Calculated properties

We ran LDA on a two-dimensional (2D) nanosheet of Sb2SeSTe [P2/m] (3 layers) and found that its theoretical smallest direct gap is 0.460 eV.
We ran HSE06@PBE on a (0 1 0)-oriented surface of ordered Al0.4In0.2Ga0.4P0.6As0.4 [Cm] (8.0 Å film) and found that its theoretical smallest direct gap is 2.176 eV.
We ran HSE06 on tetragonal ZrO2 and found that its theoretical smallest direct gap is 5.814 eV. As measured, ZrO2 (tetragonal, P42/nmc) has a smallest direct gap of 5.87 eV (film, nanostructure, 5 nm layers in Al2O3 nanolaminate, Al2O3 absorption subtracted, optical transmission and reflection).
When a (11-20)-oriented surface of ordered AlP0.5As0.5 [R3m] (4.0 Å film) is calculated with HSEsol, the theoretical smallest direct gap is 2.905 eV.
When a (1 1 0)-oriented surface of diamond (C) (18.9 Å film, hydrogen-capped) is calculated with HSE06@PBE, the theoretical smallest direct gap is 2.663 eV. Experiment gives bulk C (diamond, Fd-3m) a smallest direct gap of 7.3 eV.
When a two-dimensional (2D) nanosheet of Sc2Ge2S5 [P-3m1] (2 layers) is calculated with LDA, the theoretical smallest direct gap is 0.906 eV.
We ran HSE06@PBE on Ge2BiSb3Te8 [Pm] (remark: doubtful: the step to a band edge, which was taken from another method's bands, may not hold here) and found that its theoretical smallest direct gap is 0.476 eV.
We ran HSE06 on galena (PbS) and found that its theoretical smallest direct gap is 0.955 eV. In the lab, PbS (Fm-3m) shows a smallest direct gap of 0.41 eV (rocksalt, 300 K, direct).
We ran HSE06+D3(BJ) on the (010) surface of SnGeN2 [Ima2] (11.5 Å film) and found that its theoretical smallest direct gap is 1.686 eV.
We ran r2SCAN+D4 on CdCl2-type CdBr2 [R-3m] and found that its theoretical smallest direct gap is 3.560 eV. Experiment gives it a band gap of 4.47 eV.
We ran PBE0@PBE on the (110) surface of β-Y2Si2O7 [C2/m] (16.3 Å film) and found that its theoretical smallest direct gap is 6.662 eV.
We ran LDA on 3R-ZnIn2S4 and found that its theoretical smallest direct gap is 0.330 eV. When ZnIn2S4 (R3m) is measured, the band gap is 2.86 eV (300 K, direct, allowed, optical).
When a two-dimensional (2D) nanosheet of PbSe [Cmcm] (3 layers) is calculated with HSE06@PBE, the theoretical smallest direct gap is 1.431 eV. When bulk PbSe (rocksalt, Fm-3m) is measured, the smallest direct gap is 0.29 eV (300 K, direct).
We ran PBEsol on a (0 1 0)-oriented surface of mohite (Cu2SnS3) (11.4 Å film) (remark: doubtful: the gap is so narrow that the bands may be crossed or inverted) and found that its theoretical smallest direct gap is 0.108 eV.
We ran HSE06@PBE on a (1 1 0)-oriented surface of ordered Sn0.5Ge0.5Se [Cmc21] (12.5 Å film) and found that its theoretical smallest direct gap is 1.560 eV.
We ran r²SCAN on a (11-20)-oriented surface of ordered Mg0.2Cd0.4Zn0.4Te [R3m] (6.7 Å film) and found that its theoretical smallest direct gap is 2.212 eV.